- ZrSnS<sub>3</sub> (Pnma, No. 62): r2SCAN+rVV10 (remark: the highest polar mode's) ω<sub>TO</sub>(Γ) 337 1/cm
- LiBa4Ga5Se12 (P-421c): LAK E<sub>f</sub> -1.42 eV per atom